{"formula": "Ga2 In2 S1 Se3", "sg": "#6", "case": "under biaxial strain of -3.6% in the (001) plane, other dimensions fixed", "xc": "HSE06+D3", "effective mass of electrons [m₀]": 0.27}
{"formula": "As2 Cd1 La1 Li1", "sg": "#156", "case": "-0.75% (0001) biaxial strain", "xc": "DFT (LDA)", "harmonic average of the effective mass of holes over crystal directions [m₀]": 0.226}
{"formula": "Al2 Cu1 Ti1", "sg": "#123", "xc": "TPSS", "V/N [Å3/atom]": 14.4}
{"formula": "Ag1 C1 N1", "sg": "#160", "case": "under biaxial strain of +1% in the (112̄0) plane, other dimensions fixed", "xc": "DFT (LDA)", "remark": "doubtful: it relaxed to a cell whose proportions differ from the given one's by over 8%", "effective mass of electrons [m₀]": 0.51}
{"formula": "Co7 W1", "sg": "#225", "case": "+1% (001) biaxial strain", "xc": "DFT-PBEsol", "density ρ [g/cc]": 11.31, "mean nearest-neighbour (NN) spacing [Å]": 2.483, "minimum first-shell coordination distance d_min of W [Å]": 2.483, "maximum first-shell bond length around tungsten [Å]": 2.511, "out-of-plane strain ε_⊥ for the (001) orientation [%]": -1.298}
{"formula": "As4 Ti1 Zr3", "sg": "#156", "case": "at 2.5 gigapascals", "xc": "HSE12", "theoretical bandgap [eV]": 0.00}
{"formula": "MgV2TaO6", "sg": "R3", "xc": "CHGNet 0.3.0 (machine-learned potential)", "elastic constant C44 [GPa]": 32.42, "Poisson's ratio (Voigt–Reuss–Hill average)": 0.360, "longitudinal wave speed c_L in a polycrystal [km/s]": 5.126, "polycrystalline shear wave velocity [km/s]": 2.396, "elastic Debye temperature θ_D [K]": 357.5}
{"formula": "Ir5GaAl4", "sg": "P4/mmm", "case": "+3% shear strain between [110] and [001]", "xc": "HSE12s", "DOS within ~0.2 eV of E_F [states/eV per atom]": 0.182, "energy relative to the unstrained structure [meV per atom]": 5.165, "shear stress component [GPa]": 4.136}
{"formula": "Ca3 La1 Se4", "sg": "#65", "case": "-0.75% axial strain in the [010] direction", "xc": "r2SCAN-L", "DOS within ~0.2 eV of E_F [states/eV per atom]": 0.296}
{"formula": "Cd4 Mg3 Se7", "sg": "#160", "xc": "DFT-PBEsol", "B_0 [GPa]": 50}
{"formula": "Cl6 Cs1 Na1 Rb1 Y1", "sg": "#216", "case": "-0.8% (001) biaxial strain", "xc": "DFT (LDA)", "energy relative to the unstrained structure [meV per atom]": 0.900, "average in-plane stress (tensile positive) [GPa]": -0.681}
{"formula": "Fe5 Pt3", "sg": "#123", "xc": "DFT-PBEsol", "cell parameter a [Å]": 5.311, "lattice parameter c [Å]": 3.665, "density ρ [g/cc]": 13.89, "mean nearest-neighbour (NN) spacing [Å]": 2.603}
{"formula": "C2 Cl4 N3 P1", "sg": "#63", "case": "at 0.5 gigapascals", "xc": "HSE06+D3", "theoretical bandgap [eV]": 4.88}
{"formula": "Ag1 In3 Ni8", "sg": "#160", "xc": "BEEF-vdW", "remark": "doubtful: it includes the strain energy of another functional's geometry", "formation energy per atom [eV/atom]": 0.02}
{"formula": "MnReIr8", "sg": "P4/m", "case": "spins up-up-down", "xc": "BLYP", "magnetic moment per atom [μB per atom]": 0.09}
{"formula": "Ta7Ru", "sg": "Im-3m", "xc": "DFT-HSE06", "lowest zone-centre optic mode frequency (negative when imaginary) [cm⁻¹]": 76.29}